Simulation summary

Task: estimate the DFT (LDA) result for rock-salt ZrN (001) (20.5 Å film).
Answer: electronic density of states near the Fermi level (within about 0.2 eV) 0.342 states/eV per atom

Q: What does BLYP give for 2H-Ag (11$\bar{2}$0) (5.7 Å film)?
A: The electronic density of states near the Fermi level (within about 0.2 eV) is 0.381 states/eV per atom.

Task: estimate the DFT-PBEsol result for Hf2CN (R-3m).
Answer: electronic density of states near the Fermi level (within about 0.2 eV) 0.220 states/eV per atom and ⟨v$_F$⟩ 9.127 10⁵ m/s

Task: estimate the AM05 result for the (001) surface of PdSb2 (Pa-3) (9.7 Å film) (remark: doubtful: the cells may differ in a second way, such as a distortion that only some of them made, so their differences needn't come from the stated change).
Answer: electronic density of states near the Fermi level (within about 0.2 eV) 0.424 states/eV per atom

Task: estimate the PBE+D3(BJ) result for vulcanite (CuTe) (Pmmn).
Answer: electronic density of states near the Fermi level (within about 0.2 eV) 0.369 states/eV per atom and ⟨v$_F$⟩ 6.774 10⁵ m/s

Task: estimate the DFT-PBEsol result for a (010)-oriented slab of MoNb (about 9 Å thick ({110} on the underlying cubic axes), with Ta for the outermost Mo).
Answer: electronic density of states near the Fermi level (within about 0.2 eV) 1.027 states/eV per atom

Q: What does DFT-PBEsol give for orthorhombic NiPdGeSi (010) (Pmc2$_1$) (18.2 Å film)?
A: The electronic density of states near the Fermi level (within about 0.2 eV) is 0.383 states/eV per atom.

Task: estimate the DFT (LDA) result for orthorhombic TiZrN (100) (Pmn2$_1$) (4.7 Å film).
Answer: electronic density of states near the Fermi level (within about 0.2 eV) 1.001 states/eV per atom

Q: What does DFT-PBE give for the (001) surface of monoclinic CuF2 (P21/c) (11.7 Å film)?
A: The electronic density of states near the Fermi level (within about 0.2 eV) is 0.711 states/eV per atom.

Task: estimate the DFT-PBEsol result for the (010) surface of GeCSi6 (Cm) (5.5 Å film) (remark: doubtful: the cells may differ in a second way, such as a distortion that only some of them made, so their differences needn't come from the stated change).
Answer: electronic density of states near the Fermi level (within about 0.2 eV) 0.272 states/eV per atom

Task: estimate the DFT (LDA) result for a free-standing 2D crystal of trigonal ZrTe$_2$ (P$\bar{3}$m1) (4 layers).
Answer: electronic density of states near the Fermi level (within about 0.2 eV) 0.345 states/eV per atom

Q: What does PBE+D3 give for orthorhombic SnSb (Pmna)?
A: The electronic density of states near the Fermi level (within about 0.2 eV) is 0.503 states/eV per atom.

Task: estimate the DFT (LDA) result for monoclinic Ni$_4$MoV (C2/m).
Answer: electronic density of states near the Fermi level (within about 0.2 eV) 0.800 states/eV per atom

Task: estimate the DFT-PBEsol result for a (001) film of Ta2NbSi6 (about 13 Å thick ({0001} on the underlying hexagonal axes), with Hf for the outermost Ta).
Answer: electronic density of states near the Fermi level (within about 0.2 eV) 0.580 states/eV per atom

Q: What does optB88-vdW give for tetragonal ordered Si$_{2.5}$Ge$_{1.5}$C (100) (I$\bar{4}$m2) (5.4 Å film)?
A: The electronic density of states near the Fermi level (within about 0.2 eV) is 0.505 states/eV per atom.

Task: estimate the rev-vdW-DF2 result for fluorite-type Al$_2$Pt (Fm$\bar{3}$m).
Answer: electronic density of states near the Fermi level (within about 0.2 eV) 0.399 states/eV per atom and ⟨v$_F$⟩ 9.863 10⁵ m/s

Q: What does DFT (LDA) give for trigonal CuAu$_2$ (0001) (P$\bar{3}$m1) (13.4 Å film)?
A: The electronic density of states near the Fermi level (within about 0.2 eV) is 0.289 states/eV per atom.

Q: What does DFT-PBEsol give for L11 CuNi (10$\bar{1}$0) (R$\bar{3}$m) (3.6 Å film)?
A: The electronic density of states near the Fermi level (within about 0.2 eV) is 1.296 states/eV per atom, the electron spin polarization in an energy window around E$_F$ is -68.91 % and the largest local magnetic moment (spin contribution) is 0.634 μB.

Q: What does DFT-PBEsol give for a (001) film of Zr2Ag (about 12 Å thick, with Hf for the outermost Zr)?
A: The electronic density of states near the Fermi level (within about 0.2 eV) is 1.555 states/eV per atom.

Q: What does optB88-vdW give for tetragonal InAgTi$_2$ (P4mm)?
A: The electronic density of states near the Fermi level (within about 0.2 eV) is 0.989 states/eV per atom and the ⟨v$_F$⟩ is 2.602 10⁵ m/s.

Q: What does rev-vdW-DF2 give for orthorhombic AlFeO$_2$Cl$_2$ (Pmm2) (remark: not the ground state)?
A: The electronic density of states near the Fermi level (within about 0.2 eV) is 0.572 states/eV per atom, the electron spin polarization in an energy window around E$_F$ is -33.70 % and the largest local magnetic moment (spin contribution) is 3.405 μB.

Task: estimate the WC result for orthorhombic Co$_2$C (100) (Pnnm) (6.5 Å film).
Answer: electronic density of states near the Fermi level (within about 0.2 eV) 1.008 states/eV per atom, electron spin polarization in an energy window around E$_F$ -51.53 % and largest local magnetic moment (spin contribution) 0.882 μB

Task: estimate the RPBE result for orthorhombic ordered TiGa$_{0.5}$Al$_{0.5}$ (110) (Pmmm) (11.6 Å film).
Answer: electronic density of states near the Fermi level (within about 0.2 eV) 1.098 states/eV per atom

Task: estimate the DFT-PBEsol result for a (111) film of Cu (about 8 Å thick, with Co for the outermost Cu).
Answer: electronic density of states near the Fermi level (within about 0.2 eV) 1.085 states/eV per atom, electron spin polarization in an energy window around E$_F$ -67.70 % and largest local magnetic moment (spin contribution) 1.690 μB

Task: estimate the DFT (LDA) result for cubic WHf (110) (Pm$\bar{3}$m) (14.0 Å film).
Answer: electronic density of states near the Fermi level (within about 0.2 eV) 1.413 states/eV per atom

Task: estimate the DFT-PBE result for the (001) surface plane of cuprostibite (Cu$_2$Sb) (18.5 Å film) (remark: doubtful).
Answer: electronic density of states near the Fermi level (within about 0.2 eV) 0.383 states/eV per atom

Task: estimate the DFT-PBEsol result for Pt (110) (4.2 Å film).
Answer: electronic density of states near the Fermi level (within about 0.2 eV) 2.686 states/eV per atom

Q: What does DFT-r2SCAN give for a (110)-oriented slab of AuHf$_2$ (about 9 Å thick, with Cu for the outermost Au)?
A: The electronic density of states near the Fermi level (within about 0.2 eV) is 1.128 states/eV per atom.

Task: estimate the WC result for monoclinic WAs$_2$ (100) (C2/m) (8.0 Å film).
Answer: electronic density of states near the Fermi level (within about 0.2 eV) 0.688 states/eV per atom

Q: What does DFT-PBE give for fcc Ti (001) (12.3 Å film)?
A: The electronic density of states near the Fermi level (within about 0.2 eV) is 2.094 states/eV per atom.

Q: What does DFT-PBE give for hexagonal MoW$_2$N$_3$ (11$\bar{2}$0) (P$\bar{6}$m2) (4.3 Å film)?
A: The electronic density of states near the Fermi level (within about 0.2 eV) is 0.627 states/eV per atom.

Task: estimate the DFT (LDA) result for trigonal VTi$_2$CN$_2$ (11$\bar{2}$0) (P3m1) (8.9 Å film).
Answer: electronic density of states near the Fermi level (within about 0.2 eV) 0.414 states/eV per atom